Q: What does HSE06 on r2SCAN geometries give for an O atom (bonded to 3 In; 3.78 Å from the defect) at an O vacancy (charge 0; the missing O was bonded to 2 In and 1 Ga; nearest metals Ga at 1.7 Å, In at 2.0 Å, In at 2.5 Å, Zn at 2.9 Å and In at 3.0 Å) in melt-quenched amorphous InGaZnO₄ (quench rate 270 K/ps) (remark: such values missed their lab check; a learned potential made the glass)?
A: The ¹⁷O QCC (C_Q) is 4.84 MHz.